Calculations on the gas-phase dissociative ionization e⁻ + Ru(Me-amd) → Ru + Me-amd⁺ (rearranged) + 2 e⁻ (Me-amd: N,N'-dimethylacetamidinato) with PBE0-D3(BJ)//ωB97X-D3(BJ) (remark: not checked against measurements; a ground state's spin is unsure; an atom's spin-orbit lowering may be too small) yield a minimum energy thermochemically required for the reaction at 0 K of 10.87 eV. Calculations on the gas-phase EI fragmentation RuHF3 + e⁻ → [RuF3]⁺ + H + 2e⁻ with CCSD(T)//ωB97X-D3(BJ) (remark: not checked against measurements; a ground state's spin is unsure) yield a minimum energy thermochemically required for the reaction at 0 K of 13.01 eV. With PBE0-D3(BJ)//ωB97X-D3(BJ), we obtain for the gas-phase dissociative electron attachment e⁻ + SiOI → SiI⁻ + O (remark: not checked against measurements) a minimum energy thermochemically required for the reaction at 0 K of 3.94 eV. Calculations on the gas-phase dissociative electron attachment e⁻ + InMe(CF3) → InMe⁻ + CF3 with ωB97M-V//ωB97X-D3(BJ) (remark: not checked against measurements) yield a minimum energy thermochemically required for the reaction at 0 K of 1.16 eV. With B2GP-PLYP-D3(BJ)//ωB97X-D3(BJ), we obtain for e + Mo(CO)5(N2) → N2 + Mo(CO)5+ + 2e (dissociative ionization, gas phase) (remark: not checked against measurements) a minimum energy thermochemically required for the reaction at 0 K of 9.35 eV. Calculations on the gas-phase dissociative ionization e⁻ + WCp2H → WCp2⁺ + H + 2 e⁻ with r2SCAN-D4//ωB97X-D3(BJ) (remark: not checked against measurements) yield a minimum energy thermochemically required for the reaction at 0 K of 8.84 eV. Calculations on the gas-phase ion-pair formation e⁻ + ZnMe(SiMe3) → Zn(SiMe3)⁺ + CH3⁻ + e⁻ with ωB97M-V//ωB97X-D3(BJ) (remark: not checked against measurements) yield a minimum energy thermochemically required for the reaction at 0 K of 8.82 eV. Calculations on the gas-phase dissociative ionization e⁻ + Fe(C4H6)(CO)3 → Fe(CO)3⁺ + 1,3-C4H6 + 2 e⁻ (ligand: butadiene) with PBE0-D3(BJ)//ωB97X-D3(BJ) (remark: not checked against measurements) yield a minimum energy thermochemically required for the reaction at 0 K of 9.34 eV. Calculations on the gas-phase dissociative ionization e⁻ + InH2(NMe3) → InH2⁺ + NMe3 + 2 e⁻ with r2SCAN-D4//ωB97X-D3(BJ) (remark: not checked against measurements) yield a minimum energy thermochemically required for the reaction at 0 K of 7.59 eV. With B2GP-PLYP-D3(BJ)//ωB97X-D3(BJ), we obtain for the gas-phase dissociative electron attachment e⁻ + ZnEt(nPr) → Zn(nPr)⁻ + C2H5 (remark: not checked against measurements) a minimum energy thermochemically required for the reaction at 0 K of 1.96 eV. With PBE0-D3(BJ)//ωB97X-D3(BJ), we obtain for the OH⁻ + ZrO fragmentation channel in DEA to gaseous ZrO(OH) (remark: not checked against measurements; a ground state's spin is unsure) a minimum energy thermochemically required for the reaction at 0 K of 3.55 eV. Calculations on the gas-phase dissociative ionization e⁻ + InFCl → InCl + F⁺ + 2 e⁻ with CCSD(T)//ωB97X-D3(BJ) (remark: not checked against measurements) yield a minimum energy thermochemically required for the reaction at 0 K of 19.98 eV. Calculations on the gas-phase dissociative electron attachment e⁻ + Me-amd → CH3NC(CH3)N⁻ + CH3 (parent molecule: the neutral radical of the N,N'-dimethylacetamidinato ligand) with PBE0-D3(BJ)//ωB97X-D3(BJ) (remark: not checked against measurements) yield a minimum energy thermochemically required for the reaction at 0 K of 1.45 eV. With ωB97M-V//ωB97X-D3(BJ), we obtain for the gas-phase dissociative ionization e⁻ + Si(vinyl)Cl3 → Si(vinyl)Cl2⁺ + Cl + 2 e⁻ (remark: not checked against measurements) a minimum energy thermochemically required for the reaction at 0 K of 11.80 eV. With r2SCAN-D4//ωB97X-D3(BJ), we obtain for the gas-phase ion-pair formation e⁻ + GaMe2(Me-amd) → GaMe(Me-amd)⁺ + CH3⁻ + e⁻ (Me-amd: N,N'-dimethylacetamidinato) (remark: not checked against measurements) a minimum energy thermochemically required for the reaction at 0 K of 8.42 eV. Calculations on the gas-phase dissociative ionization e⁻ + GeMe3(NCO) → GeMe2(NCO) + CH3⁺ + 2 e⁻ with PBE0-D3(BJ)//ωB97X-D3(BJ) (remark: not checked against measurements) yield a minimum energy thermochemically required for the reaction at 0 K of 13.31 eV. With ωB97M-V//ωB97X-D3(BJ), we obtain for the electron-induced heterolytic cleavage SiF2I → SiF2⁺ + I⁻ in the gas phase (remark: not checked against measurements) a minimum energy thermochemically required for the reaction at 0 K of 8.78 eV. Calculations on the gas-phase dissociative ionization e⁻ + SiEt2Cl → SiEtCl + C2H5⁺ + 2 e⁻ with B2GP-PLYP-D3(BJ)//ωB97X-D3(BJ) (remark: not checked against measurements) yield a minimum energy thermochemically required for the reaction at 0 K of 10.33 eV. With B2GP-PLYP-D3(BJ)//ωB97X-D3(BJ), we obtain for the gas-phase dissociative electron attachment e⁻ + Sc(SiMe3)Cl2 → ScCl2 + SiMe3⁻ (remark: not checked against measurements) a minimum energy thermochemically required for the reaction at 0 K of 1.67 eV. Calculations on the gas-phase dissociative ionization e⁻ + GeMe2(NH2)2 → GeMe(NH2)2⁺ + CH3 + 2 e⁻ with PBE0-D3(BJ)//ωB97X-D3(BJ) (remark: not checked against measurements) yield a minimum energy thermochemically required for the reaction at 0 K of 9.11 eV. With ωB97M-V//ωB97X-D3(BJ), we obtain for the gas-phase ion-pair formation e⁻ + GeMe(OMe)3 → GeMe(OMe)2⁺ + OCH3⁻ + e⁻ (remark: not checked against measurements) a minimum energy thermochemically required for the reaction at 0 K of 9.03 eV. With PBE0-D3(BJ)//ωB97X-D3(BJ), we obtain for the gas-phase dissociative ionization e⁻ + IrCp(C2H4) → IrCp + C2H4⁺ + 2 e⁻ (remark: not checked against measurements) a minimum energy thermochemically required for the reaction at 0 K of 13.23 eV. Calculations on the gas-phase ion-pair formation e⁻ + MoCp → Mo⁺ + Cp⁻ + e⁻ with CCSD(T)//ωB97X-D3(BJ) (remark: not checked against measurements) yield a minimum energy thermochemically required for the reaction at 0 K of 7.63 eV. Calculations on the gas-phase dissociative electron attachment e⁻ + TiCl3(NMe2) → TiCl2(NMe2) + Cl⁻ with r2SCAN-D4//ωB97X-D3(BJ) (remark: not checked against measurements) yield a minimum energy thermochemically required for the reaction at 0 K of 0.81 eV.